Formula	Symmetry	System	Method	Remark	Result
Mg₃Ni₂In₂(0001) slab	R-3m	13.9 Å thick film	GGA-PBEsol	-	surface energy 1.0 J/m²
Cu₂InFeSe₄	I-42m	cadmium dopant on a copper site, 1 of 8 replaced	mTASK	-	near-Fermi-level density of states (DOS, window half-width ≈ 0.4 eV) 0.279 states/eV per atom; spin polarization P close to the Fermi level -29.84 %; M_tot per cell 18.66 μB; maximum spin magnetic moment on a single atom 3.810 μB
Zn3Al	R-3m	-	GGA-PBEsol	-	atomic volume 15 Å³/atom
YHfCu4	P4/mmm	(110) surface, 9.4 Å film	AM05	doubtful: it includes the strain energy of another functional's geometry	surface energy 1.6 J/m²
SrAuP(100) slab	I4₁md	8.5 Å thick film	rev-vdW-DF2	doubtful: it includes the strain energy of another functional's geometry	surface energy 1.0 J/m²
KScTi2O6	C2/c	(001) surface, 8.8 Å film	WC	-	conduction band minimum below the vacuum level 2.3 eV
Mo₃CAs	Cmcm	-	HISS	-	calculated energy gap 0.0 eV
HfZr₃S₆Se₂	P2/m	vanadium dopant on a zirconium site (site 3 of 3), 1 of 6 replaced	r²SCAN+D3(BJ)-ATM	-	energy of substitution 2.9 eV